Relaxed structures from a DFT study of interstitial H near the interface of ZrO2/SiO2 on Si(001)

They can include metastable forms and reference structures, such as a clean host or a free molecule. Learned potentials proposed many of the starting structures, and made any amorphous part.

A periodic cell (H4O130Si122Zr33), relaxed in r2SCAN:
289
Lattice="10.8885 0 0 0 10.8885 0 1.0815 -0.3679 38.1182" pbc="T T T"
O 2.868 2.752 0.179
O 8.319 8.129 0.215
Si 4.05 3.873 0.316
Si 9.466 9.282 0.291
Si 1.999 7.05 0.41
Si 4.095 9.394 0.433
Si 1.602 1.761 0.455
Si 7.196 6.99 0.502
Si 7.521 1.809 0.573
Si 9.188 3.592 0.624
Si 2.826 0.064 1.632
Si 0.24 8.156 1.57
Si 8.485 0.035 1.734
Si 5.685 2.786 1.669
Si 8.303 5.399 1.804
Si 3.035 5.474 1.751
Si 5.632 8.21 1.758
Si 0.102 2.784 1.886
Si 4.273 1.389 2.993
Si 9.777 6.805 3.017
Si 1.529 9.544 3.019
Si 1.562 4.174 3.099
Si 7.032 9.588 3.064
Si 9.782 1.309 3.217
Si 6.929 4.115 3.174
Si 4.345 6.821 3.151
Si 5.626 0.038 4.404
Si 2.927 2.747 4.397
Si 2.91 8.203 4.406
Si 8.398 8.178 4.388
Si 0.254 -0.041 4.513
Si 8.347 2.72 4.461
Si 0.209 5.504 4.463
Si 5.645 5.476 4.551
Si 1.602 1.382 5.809
Si 6.976 1.377 5.801
Si 4.248 4.093 5.82
Si 9.729 4.103 5.797
Si 7.053 6.846 5.825
Si 1.563 6.861 5.802
Si 9.73 9.51 5.814
Si 4.281 9.554 5.785
Si 8.356 0.009 7.132
Si 2.944 0.026 7.182
Si 0.207 2.737 7.153
Si 5.628 2.74 7.159
Si 2.905 5.484 7.152
Si 8.386 5.459 7.185
Si 5.654 8.199 7.158
Si 11.087 8.171 7.184
Si 4.306 1.387 8.544
Si 9.707 1.372 8.501
Si 1.555 4.126 8.507
Si 6.988 4.093 8.52
Si 4.285 6.819 8.517
Si 1.561 9.539 8.524
Si 7.022 9.556 8.52
Si 9.737 6.819 8.557
Si 5.686 0.03 9.886
Si 11.044 -0.013 9.855
Si 8.332 2.717 9.876
Si 2.943 2.794 9.853
Si 5.638 5.455 9.888
Si 11.09 5.451 9.902
Si 2.939 8.188 9.885
Si 8.357 8.187 9.896
Si 1.548 1.395 11.093
Si 9.669 4.101 11.214
Si 1.57 6.824 11.244
Si 6.982 6.827 11.246
Si 4.35 9.543 11.222
Si 7.011 1.363 11.311
Si 4.303 4.109 11.295
Si 9.69 9.543 11.292
Si 2.966 0.106 12.413
Si 11.035 2.666 12.449
Si 2.947 5.512 12.629
Si 8.336 5.481 12.605
Si 11.089 8.174 12.605
Si 8.308 -0.037 12.724
Si 5.66 2.733 12.683
Si 5.672 8.183 12.662
Si 1.497 4.046 13.731
Si 1.665 9.616 13.733
Si 9.758 1.336 13.946
Si 4.259 1.325 13.968
Si 7.007 4.128 14.039
Si 9.716 6.832 13.99
Si 4.247 6.904 14.071
Si 6.985 9.486 14.197
Si 0.536 0.179 15.145
Si 2.581 2.52 15.089
Si 10.917 5.183 15.115
Si 8.701 2.974 15.222
Si 3.264 8.763 15.207
Si 5.843 5.747 15.342
Si 5.067 10.401 15.267
Si 8.213 7.855 15.529
O 1.541 1.375 15.638
O 9.822 4.082 15.717
O 7.031 6.766 15.812
H 0.817 5.798 16.205
O 2.974 3.379 16.414
O 8.112 2.214 16.544
O 11.136 10.189 16.506
H 5.328 -0.069 16.675
O 5.13 5.325 16.744
O 2.449 8.603 16.654
O 8.845 8.106 17.039
Si 1.236 9.322 17.477
Si 2.519 3.411 17.965
O 6.405 3.461 18.049
O 9.962 5.922 18.049
Si 7.832 2.688 18.066
O 1.01 4.02 18.129
Si 5.273 4.609 18.175
O 11.211 8.217 18.213
Si 9.758 7.513 18.257
O 2.573 1.908 18.522
O 9.174 3.485 18.532
O 1.906 10.259 18.602
O 3.767 4.205 18.661
Si 10.439 4.509 18.703
O 7.57 1.428 19.013
O 5.88 5.578 19.328
Si 1.995 0.738 19.448
O 9.086 7.785 19.734
O 11.395 1.225 19.917
O 6.655 10.095 20.062
O 10.634 4.724 20.283
Si 7.539 0.551 20.359
O 9.112 0.205 20.67
O 2.93 0.508 20.739
Si 6.253 5.174 20.858
Si 10.42 0.991 21.171
O 7.709 4.553 21.152
Si 9.181 7.977 21.347
Zr 5.915 8.777 21.321
O 5.151 4.105 21.423
O 3.124 5.767 21.631
O 6.169 6.607 21.619
O 6.989 1.291 21.675
Zr 9.603 4.388 21.886
O 4.017 8.261 21.945
O 10.224 9.018 21.888
O 10.015 2.354 21.998
O 2.677 3.164 22.086
O 7.76 8.45 22.053
Si 3.748 4.361 22.153
O 9.328 6.558 22.17
O 1.453 7.728 22.302
O 11.281 0.328 22.398
Si 2.917 7.158 22.418
Zr 2.862 1.077 22.641
O 5.518 10.106 22.757
O 11.19 4.761 23.178
Zr 11.538 9.282 23.332
Zr 7.482 6.599 23.392
Zr 6.544 0.87 23.6
O 2.593 10.072 23.551
O 4.476 1.677 23.738
O 3.787 4.557 23.802
O 1.557 1.85 23.937
O 6.352 4.984 23.943
O 8.758 4.884 23.985
O 8.392 2.123 24.117
O 3.278 7.1 24.053
Zr 10.37 1.555 24.184
Zr 1.798 3.859 24.228
Zr 4.339 9.067 24.159
O 5.832 7.59 24.258
Zr 10.38 6.058 24.666
O 8.68 7.415 24.828
O 7.301 10.396 24.761
O 11.355 7.928 24.89
O 10.569 10.587 24.934
Zr 4.902 5.86 25.12
Zr 7.417 3.648 25.169
O 1.313 5.524 25.42
O 4.711 -0.198 25.498
O 6.398 1.811 25.509
O 10.967 3.03 25.451
Zr 4.334 2.111 25.87
O 2.708 3.308 25.97
O 3.54 8.576 26.018
O 5.453 3.991 26.142
Zr 1.993 7.271 26.23
O 6.674 6.232 26.496
Zr 6.657 -0.128 26.64
O 9.839 5.916 26.605
O 3.651 6.013 26.67
O 2.37 0.961 26.801
Zr 8.385 7.368 26.846
O 8.373 9.471 26.98
Zr 10.325 10.076 26.996
O 7.993 3.695 27.058
O 10.205 1.225 27.233
O 1.379 9.245 27.151
Zr 3.447 10.213 27.214
Zr 1.143 2.574 27.269
O 4.864 1.09 27.596
O 5.577 9.332 27.684
O 10.184 7.926 27.965
Zr 6.551 4.883 28.115
O 7.386 1.068 28.191
O 1.785 6.747 28.235
O 10.495 3.841 28.303
Zr 8.986 2.39 28.463
O 2.33 3.726 28.477
Zr 3.454 5.442 28.679
O 8.208 6.099 28.66
O 4.953 3.805 28.81
Zr 10.17 5.81 28.833
O 5.26 6.49 28.98
O 3.036 9.511 29.141
O 10.615 10.242 29.101
Zr 0.961 8.53 29.191
Zr 5.713 1.805 29.39
O 1.033 1.763 29.478
O 7.386 3.364 29.546
Zr 5.651 8.475 29.53
O 5.49 -0.225 30.084
O 3.77 1.537 30.087
O 11.054 7.012 30.287
O 9.337 1.831 30.401
Zr 2.393 2.972 30.387
O 7.38 8.332 30.395
O 2.814 5.173 30.538
Zr 10.933 0.478 30.771
Zr 3.629 10.452 30.832
O 9.651 4.634 30.892
O 1.094 9.405 31.092
O 4.505 8.562 31.187
O 5.925 2.516 31.466
Zr 7.997 3.25 31.553
O 1.989 0.919 31.852
O 1.106 3.669 31.901
Si 7.73 8.459 31.977
O 3.602 3.458 32.213
Si 10.64 4.519 32.154
O 7.129 4.953 32.22
O 9.201 7.921 32.259
Zr 11.192 7.928 32.335
O 7.49 9.987 32.445
O 9.936 0.054 32.485
O 2.467 7.263 32.484
Si 4.894 2.647 32.709
Zr 2.576 5.223 32.662
O 7.92 1.725 32.805
O 11.274 5.858 32.786
O 6.589 7.603 32.842
O 3.232 9.9 32.991
Si 8.45 0.239 33.102
O 4.275 1.187 33.113
O 4.793 5.983 33.163
Si 6.446 5.977 33.233
Zr 4.12 8.002 33.224
Si 2.765 0.542 33.252
O 9.801 3.65 33.276
O 5.473 3.359 34.061
O 11.197 8.752 34.145
O 1.924 0.831 34.558
O 2.446 5.228 34.63
O 8.256 0.072 34.724
O 7.227 5.877 34.663
Si 10.001 3.477 34.93
O 3.438 7.626 35.075
O 11.528 2.944 35.296
O 8.817 2.52 35.439
O 9.267 7.497 35.438
O 3.505 2.583 35.547
O 9.643 4.939 35.508
Si 5.137 2.831 35.58
Si 10.76 8.164 35.575
Si 7.831 1.258 35.739
O 6.219 1.597 35.718
Si 1.968 2.017 35.672
Si 8.494 6.091 35.663
Si 2.443 6.467 35.668
O 11.826 7.005 35.942
O 5.462 3.826 36.834
O 10.813 9.246 36.817
O 1.867 1.317 37.13
O 2.849 5.878 37.13
O 8.179 0.794 37.24
O 7.847 6.033 37.154
H 5.82 9.593 37.335
H 10.766 3.649 37.419
O 4.095 7.885 38.086

A periodic cell (H9O260Si244Zr66, charge +1), relaxed in HSE06:
579
Lattice="10.8885 10.8885 0 -10.8885 10.8885 0 1.0815 -0.3679 38.1182" pbc="T T T"
O -2.566 8.107 0.216
O -8.036 13.61 0.182
O 2.856 13.611 0.163
O -2.569 18.988 0.233
Si -1.433 9.269 0.289
Si -6.859 14.734 0.322
Si 4.035 14.731 0.303
Si -1.427 20.142 0.305
Si 2 7.055 0.405
Si 1.599 12.61 0.433
Si 2.002 17.93 0.409
Si 1.59 1.733 0.464
Si -3.696 6.979 0.507
Si -6.795 9.382 0.454
Si 4.106 9.383 0.456
Si -3.69 17.852 0.526
Si -3.391 12.673 0.588
Si 7.509 12.678 0.603
Si -1.717 14.451 0.637
Si -1.712 3.569 0.652
Si 0.238 8.151 1.573
Si 2.828 10.939 1.644
Si 0.242 19.024 1.583
Si 3.02 5.458 1.744
Si -8.068 10.936 1.652
Si -2.417 10.9 1.739
Si 8.479 10.897 1.745
Si -5.219 13.658 1.684
Si 5.67 13.661 1.681
Si 3.029 16.337 1.742
Si -2.59 5.388 1.816
Si -5.259 8.191 1.771
Si 5.633 8.186 1.776
Si -2.582 16.263 1.825
Si 0.097 2.763 1.897
Si 0.1 13.641 1.868
Si -1.11 6.792 3.016
Si -9.365 9.527 3.03
Si 1.526 9.533 3.022
Si -6.622 12.261 3.006
Si 4.269 12.262 3.002
Si -1.107 17.67 3.025
Si 1.558 4.159 3.102
Si -6.548 6.793 3.149
Si -3.861 9.567 3.074
Si 7.031 9.564 3.076
Si 1.556 15.036 3.087
Si -1.11 1.285 3.222
Si -3.969 4.105 3.176
Si 4.338 6.795 3.152
Si -1.107 12.176 3.21
Si -3.967 14.986 3.182
Si -7.978 8.183 4.41
Si -2.487 8.162 4.395
Si 2.908 8.188 4.407
Si -5.263 10.911 4.411
Si 5.626 10.911 4.408
Si -7.962 13.624 4.406
Si 2.924 13.622 4.399
Si -2.486 19.045 4.397
Si -2.546 2.706 4.458
Si 0.205 5.491 4.465
Si -10.636 10.829 4.524
Si 0.253 10.833 4.516
Si -2.54 13.59 4.458
Si 0.212 16.366 4.463
Si -5.249 5.461 4.559
Si -5.249 16.347 4.559
Si -1.161 4.088 5.793
Si 4.251 4.076 5.83
Si -3.835 6.83 5.825
Si 1.564 6.846 5.802
Si -6.606 9.537 5.785
Si -1.153 9.495 5.817
Si 4.281 9.539 5.783
Si -3.907 12.247 5.803
Si 6.976 12.249 5.801
Si -9.285 12.254 5.812
Si 1.603 12.255 5.809
Si -1.158 14.972 5.796
Si 4.247 14.963 5.824
Si -3.835 17.716 5.827
Si 1.565 17.725 5.801
Si -1.156 20.377 5.821
Si -2.525 10.883 7.136
Si 8.358 10.882 7.133
Si 0.209 2.725 7.151
Si -2.5 5.444 7.186
Si 2.908 5.472 7.155
Si -5.229 8.185 7.16
Si 0.205 8.159 7.189
Si 5.657 8.186 7.158
Si -7.939 10.9 7.184
Si 2.948 10.901 7.182
Si -5.25 13.613 7.165
Si 0.212 13.611 7.155
Si 5.63 13.611 7.161
Si -2.497 16.331 7.187
Si 2.908 16.354 7.157
Si 0.205 19.038 7.188
Si -1.177 1.357 8.493
Si -3.896 4.076 8.515
Si 1.558 4.114 8.505
Si -6.597 6.803 8.512
Si 4.292 6.808 8.514
Si -9.319 9.52 8.52
Si -3.859 9.541 8.52
Si 1.569 9.528 8.525
Si 7.022 9.543 8.521
Si -1.173 12.248 8.501
Si -6.574 12.26 8.546
Si 4.309 12.26 8.547
Si -3.887 14.966 8.524
Si 1.56 14.997 8.512
Si -1.145 6.804 8.556
Si -1.146 17.688 8.56
Si 2.952 2.784 9.85
Si 11.053 10.862 9.843
Si -5.244 5.439 9.883
Si 0.21 5.44 9.903
Si 5.648 5.445 9.884
Si -7.937 8.173 9.883
Si -2.521 8.174 9.899
Si 2.951 8.18 9.885
Si 8.362 8.175 9.895
Si -5.189 10.904 9.89
Si 0.167 10.867 9.857
Si 5.688 10.904 9.895
Si -2.537 13.596 9.885
Si 8.339 13.589 9.871
Si 2.95 13.665 9.861
Si 0.212 16.324 9.909
Si 1.56 1.376 11.078
Si 1.559 12.266 11.104
Si -1.21 4.082 11.203
Si -3.899 6.809 11.235
Si 1.583 6.817 11.24
Si 6.987 6.818 11.242
Si -6.523 9.521 11.216
Si 4.354 9.529 11.232
Si -1.197 14.974 11.229
Si 1.585 17.7 11.245
Si 4.313 4.103 11.288
Si -1.184 9.534 11.289
Si 9.701 9.535 11.281
Si -3.86 12.241 11.309
Si 7.021 12.24 11.31
Si 4.313 14.985 11.293
Si 0.163 2.648 12.43
Si -7.908 10.979 12.397
Si 2.963 10.971 12.434
Si 0.179 13.543 12.472
Si -2.551 5.458 12.589
Si 2.965 5.513 12.627
Si 0.216 8.167 12.603
Si -2.542 16.367 12.598
Si 2.966 16.392 12.633
Si 0.215 19.061 12.594
Si -5.199 8.164 12.658
Si 5.683 8.172 12.669
Si -2.558 10.846 12.724
Si 8.325 10.841 12.718
Si -5.212 13.618 12.673
Si 5.672 13.611 12.683
Si 1.516 4.036 13.7
Si -9.207 9.607 13.725
Si 1.664 9.596 13.771
Si 1.535 14.931 13.755
Si -6.611 12.201 13.941
Si 9.783 12.211 13.932
Si -1.165 6.809 13.953
Si -1.105 12.207 13.958
Si 4.271 12.203 13.962
Si -3.873 15.018 14.028
Si 7.018 15.003 14.04
Si -1.157 17.721 13.972
Si -6.62 6.892 14.075
Si 4.253 6.909 14.085
Si -3.883 9.47 14.176
Si 7.006 9.476 14.187
Si 0.571 0.185 15.137
Si 2.609 2.52 15.06
Si 0.042 5.167 15.075
Si 2.615 13.399 15.119
Si 0.042 16.077 15.101
Si -2.163 2.96 15.208
Si -7.604 8.757 15.191
Si 3.281 8.771 15.242
Si -5.798 10.393 15.239
Si 0.556 11.062 15.192
Si -2.167 13.871 15.196
Si 5.868 5.756 15.343
Si 5.095 10.4 15.255
Si -5.02 5.737 15.36
Si -2.652 7.834 15.497
Si 8.242 7.853 15.527
O 1.564 1.391 15.62
O 1.555 12.271 15.634
O -1.046 4.072 15.692
O -1.058 14.983 15.693
O -3.831 6.758 15.814
O 7.067 6.762 15.799
H 0.834 5.787 16.159
H 0.804 16.694 16.209
O 3.029 3.389 16.373
O -2.745 13.127 16.53
O 8.159 13.092 16.545
O 3.025 14.175 16.488
O 0.295 21.096 16.509
O 0.324 10.245 16.6
H -5.533 10.812 16.645
O 2.477 19.49 16.644
O 2.506 8.656 16.718
H 5.369 10.822 16.659
O 5.178 5.359 16.764
O 5.184 16.203 16.78
O -1.976 8.09 16.988
O -2.016 18.986 17.043
Si 1.276 20.216 17.468
Si 1.301 9.362 17.563
Si 2.588 3.414 17.922
O -0.834 5.923 18.021
Si -3.011 13.601 18.044
Si 2.556 14.268 18.029
O 1.075 4.006 18.105
Si 7.89 13.571 18.061
O 6.458 14.326 18.059
O -4.419 14.393 18.052
O 1.057 14.918 18.148
O -0.891 16.83 18.103
Si 5.325 4.634 18.184
Si -1.083 7.509 18.218
Si 5.322 15.468 18.199
O 0.35 19.129 18.216
O 0.351 8.249 18.252
Si -1.101 18.425 18.27
O -1.661 3.496 18.517
O -8.23 12.793 18.463
O -1.662 14.372 18.539
O 3.82 4.204 18.645
O -8.927 10.255 18.598
Si -0.382 4.504 18.663
O 1.981 10.253 18.734
O 2.563 12.808 18.695
O 3.822 15.066 18.692
Si -0.403 15.405 18.717
O -3.324 12.32 18.955
O 7.642 12.327 19.037
O -4.95 5.515 19.379
O 5.92 5.578 19.364
Si -8.825 11.644 19.394
Si 2.002 11.616 19.607
O -1.837 7.72 19.672
O -1.765 18.739 19.753
O 0.581 1.272 19.851
O 0.471 12.009 19.999
O -4.275 10.109 20.07
O 6.733 10.08 20.072
O -0.184 4.714 20.25
Si -3.422 11.481 20.308
O -0.195 15.617 20.298
Si 7.638 11.412 20.351
O 9.22 11.083 20.634
O -1.888 11.147 20.722
O -7.904 11.453 20.707
Si -4.539 5.15 20.899
Si -4.527 16.094 20.879
O 2.867 11.462 20.963
Si -0.366 1.003 21.111
O -3.083 4.535 21.212
Si -0.553 11.884 21.214
O -3.081 15.458 21.172
Si -1.618 7.946 21.264
Zr -4.846 8.759 21.359
Zr 5.97 8.813 21.362
Si -1.682 18.92 21.363
O -5.616 15.044 21.508
O -4.569 6.615 21.618
O 6.326 6.667 21.598
O -0.467 8.931 21.631
O -4.036 12.26 21.589
O 5.26 15.015 21.552
O 7.131 12.105 21.712
O 3.245 16.634 21.742
O 3.27 5.8 21.753
Zr -1.161 4.423 21.866
Zr -1.188 15.337 21.912
O -0.602 19.906 21.938
O -0.779 2.355 21.969
O -6.721 8.262 21.985
O 4.126 8.268 22.014
O -0.835 13.304 21.989
O 2.804 3.201 22.123
O -1.489 6.548 22.141
O -2.98 8.479 22.065
O 7.816 8.562 22.121
Si 3.872 4.388 22.237
O -1.56 17.491 22.163
O 1.616 18.695 22.226
O 0.535 0.336 22.307
O 1.532 7.653 22.318
O 2.815 14.04 22.288
Si 3.871 15.245 22.314
Si 3.04 18.064 22.438
Si 3.018 7.2 22.503
O 0.064 11.14 22.518
Zr -7.971 12.009 22.585
O 5.392 10.287 22.659
O -5.196 10.098 22.813
Zr 3.105 11.919 22.874
O 0.386 4.739 23.226
Zr 0.675 9.224 23.242
O 0.377 15.701 23.251
Zr 0.771 20.167 23.288
Zr -3.285 6.583 23.383
O 2.559 9.952 23.406
Zr -3.323 17.541 23.426
O -8.172 10.126 23.524
Zr -4.328 11.852 23.488
Zr 6.582 11.762 23.592
O -6.282 12.597 23.682
O 4.879 12.827 23.66
O 1.538 12.675 23.84
O 1.628 1.892 23.875
O 3.865 4.552 23.9
O -4.442 15.911 23.943
O -2.031 4.868 24.007
O -4.42 5.024 23.99
O -2.505 13.043 24.005
O 3.848 15.47 23.963
O -2.051 15.82 24.038
Zr -0.41 1.605 24.068
O 8.452 12.895 24.102
O 3.364 18.035 24.084
O 3.361 7.194 24.162
O -4.949 7.638 24.235
O 5.88 7.621 24.187
Zr -6.477 9.108 24.174
Zr 4.448 9.211 24.244
Zr -0.524 12.396 24.151
Zr 1.875 3.873 24.292
Zr 1.812 14.69 24.277
H -2.984 9.602 24.524
O -3.419 10.434 24.734
Zr -0.423 6.031 24.752
O -2.147 7.435 24.842
O 0.563 7.85 24.806
O 10.725 10.668 24.812
Zr -0.472 16.948 24.809
O 0.597 18.759 24.81
O -0.361 10.554 24.926
O -2.165 18.355 24.891
O 6.257 10.174 24.979
Zr 5.02 5.933 25.116
Zr 5.032 16.821 25.141
O 3.715 11.222 25.18
Zr 7.531 14.499 25.157
Zr -3.372 14.571 25.152
O 0.127 3.045 25.413
O 0.085 13.929 25.399
O 1.405 5.507 25.503
O -6.098 10.718 25.501
O -4.349 12.652 25.509
O 6.592 12.592 25.602
O 1.348 16.341 25.552
Zr -6.356 13.121 25.797
Zr 4.545 13.099 25.819
O 2.72 3.048 26.007
O -7.303 8.641 26.026
O 2.702 13.88 26.003
O 3.692 8.788 26.141
O -5.353 14.883 26.067
O 5.618 14.923 26.106
Zr 2.144 7.333 26.166
Zr 2.1 18.131 26.213
O 6.729 6.236 26.45
O -1.021 5.951 26.65
O 3.759 6.041 26.648
O -4.208 6.358 26.552
O 8.73 9.768 26.62
Zr -4.231 10.769 26.73
O -1.087 16.883 26.7
O 3.736 16.872 26.655
Zr 6.939 10.641 26.827
Zr -2.446 7.409 26.891
Zr 8.351 7.573 26.908
Zr 10.69 10.386 26.914
O -2.863 3.759 27.041
O 1.27 9.131 27.028
O -2.504 9.528 26.96
Zr -0.506 10.308 26.981
Zr 2.999 10.501 27.027
O -9.119 11.565 26.967
O 1.401 11.638 27.01
O -1.059 12.246 27.135
O -2.932 14.625 27.067
O 1.378 19.955 27.133
O -0.796 1.407 27.223
Zr -7.538 10.27 27.212
Zr 1.06 2.609 27.309
Zr 0.939 13.577 27.304
O 4.681 11.845 27.465
O -6.268 12.059 27.537
O 6.581 8.858 27.686
O -5.326 9.402 27.718
Zr -4.349 4.92 28.074
O -0.792 7.867 28.133
Zr -4.364 15.829 28.073
O 1.916 6.862 28.189
O -3.71 12.017 28.23
O 1.889 17.678 28.247
O -0.868 18.789 28.166
O -0.437 3.888 28.342
O 7.296 12.031 28.265
O -0.521 14.756 28.323
Zr -1.941 2.482 28.524
O 2.263 3.781 28.469
Zr -2.042 13.322 28.522
O 2.264 14.618 28.468
O 4.912 3.823 28.706
Zr 3.423 5.476 28.675
O -2.733 6.111 28.671
O 4.94 14.612 28.659
Zr 3.41 16.312 28.676
O -2.818 17.056 28.701
Zr -0.793 5.825 28.926
Zr -0.891 16.724 28.901
O -5.664 6.458 28.993
O 5.236 6.484 28.978
O 2.838 9.695 29.004
O -0.275 10.298 29.045
O 10.697 10.304 29.008
Zr 0.905 8.512 29.141
O -7.914 9.606 29.117
Zr 0.866 19.362 29.181
Zr 5.622 12.745 29.345
Zr -5.314 12.79 29.394
O 0.938 1.845 29.513
Zr 5.802 8.398 29.541
Zr -5.302 8.459 29.527
O 0.894 12.747 29.525
O 7.339 14.323 29.547
O -3.597 14.308 29.569
O 5.425 10.542 29.805
O 3.741 12.411 30.04
O -5.475 10.713 30.069
O -7.211 12.478 30.087
O 0.258 6.94 30.282
O 0.163 17.817 30.299
Zr 2.316 3.027 30.385
O -3.581 8.362 30.368
O -1.66 12.708 30.408
O 9.278 12.735 30.411
Zr 2.34 13.837 30.386
O 2.846 5.152 30.534
O 2.87 15.982 30.537
O 7.398 8.248 30.554
Zr 3.604 10.383 30.688
Zr -7.273 10.487 30.819
Zr -0.009 11.366 30.759
Zr 10.899 11.357 30.753
O -1.304 4.653 30.93
O -1.317 15.506 30.934
O 0.988 9.387 31.044
O 4.465 8.536 31.077
O 0.934 20.245 31.068
O -6.442 8.571 31.15
O 5.867 13.38 31.41
O -5.052 13.432 31.454
Zr -2.971 14.137 31.58
Zr 7.939 14.131 31.561
O 1.907 0.875 31.834
O 1.96 11.783 31.773
O 1.057 3.72 31.888
Si -3.18 8.462 31.942
O 1.073 14.571 31.875
O -1.696 7.929 32.148
Si 7.714 8.425 32.128
O 3.507 3.441 32.241
Si -0.305 4.538 32.186
O -3.803 4.92 32.244
O 3.542 14.295 32.23
Si -0.296 15.383 32.17
Zr 0.283 7.923 32.321
O -3.8 15.835 32.273
O 2.437 7.25 32.45
O -3.413 9.978 32.434
O 9.88 10.959 32.442
O -1.713 18.757 32.388
Zr 0.272 18.774 32.361
O 7.459 9.965 32.521
O -0.997 10.988 32.468
O 2.431 18.109 32.454
Zr 2.527 5.227 32.67
Si -6.081 13.52 32.708
Si 4.853 13.493 32.687
Zr 2.533 16.075 32.661
O 0.335 5.871 32.814
O -4.301 7.589 32.803
O -3.054 12.607 32.801
O 7.853 12.604 32.793
O 0.356 16.712 32.802
O 6.525 7.599 32.945
O 3.197 9.865 32.876
O -7.719 9.871 32.955
O -6.688 12.038 33.047
O 4.263 12.018 33.049
Si -2.481 11.135 33.096
Si 8.422 11.139 33.115
Si -4.46 5.981 33.237
O 4.748 5.971 33.158
Zr -6.827 7.979 33.197
Zr 4.089 7.995 33.171
Si -8.196 11.393 33.232
Si 2.749 11.392 33.166
O 4.779 16.884 33.16
O -1.11 3.637 33.298
Si 6.393 5.953 33.294
O -1.099 14.49 33.289
O 5.447 14.189 34.034
O 0.251 8.75 34.116
O -5.481 14.203 34.057
O 0.292 19.604 34.153
O 1.879 0.812 34.547
O 1.925 11.693 34.484
O 2.432 5.253 34.618
O 2.452 16.114 34.612
O -3.672 5.893 34.659
O -2.663 10.951 34.714
O 8.285 10.981 34.736
O -3.696 16.734 34.708
Si -0.895 14.321 34.945
Si -0.903 3.47 34.955
O 3.432 7.649 35.016
O 3.406 18.518 35.039
O 0.62 2.923 35.312
O 0.632 13.777 35.294
O -1.633 7.488 35.432
O -2.081 13.369 35.443
O 3.476 2.536 35.545
O -1.264 4.936 35.515
O 3.496 13.42 35.519
O 8.795 13.414 35.456
O -1.268 15.784 35.508
O -1.631 18.341 35.454
Si 2.445 6.5 35.647
Si -0.15 8.172 35.563
Si 1.966 12.84 35.641
Si -5.785 13.681 35.587
Si 5.122 13.676 35.564
Si -0.143 19.017 35.587
Si 1.94 1.979 35.682
Si -2.411 6.09 35.671
Si -3.081 12.123 35.749
O -4.69 12.463 35.708
O 6.214 12.456 35.705
Si -2.409 16.94 35.69
Si 2.439 17.348 35.658
Si 7.826 12.144 35.761
O 0.943 7.037 35.907
O 0.928 17.859 35.927
O -0.098 9.239 36.812
O -5.458 14.676 36.834
O 5.442 14.672 36.816
O -0.082 20.092 36.826
O 1.856 1.275 37.134
O 2.853 5.921 37.105
O 1.887 12.131 37.093
O 2.86 16.779 37.115
O -3.055 6.034 37.157
O -3.037 16.885 37.183
O -2.742 11.669 37.25
O 8.166 11.686 37.259
H -0.152 3.618 37.438
H -5.072 9.587 37.359
H 5.835 9.585 37.362
H -0.162 14.51 37.425
O -6.795 7.881 38.098
O 4.101 7.887 38.099
